First-principles data

Calculations on Al5Co4Ta in P4/mmm with GGA-PBEsol yield an average volume per atom of 12.2 Å³ per atom.
Calculations on BAl3AsSb3 in R3m with PET-OMAD-S (machine-learned potential) yield a lowest ω_opt(Γ) (< 0 if imaginary) of 44.92 cm-1.
With HSE06 hybrid DFT, we obtain for ordered Hg0.75Zn0.25S0.25Te0.75 in R3m a me* of 0.05 m₀.
With MS-B86bl, we obtain for Al4CuIr3 in P4/mmm (remark: doubtful: it includes the strain energy of another functional's geometry) a formation enthalpy of -0.80 eV per atom.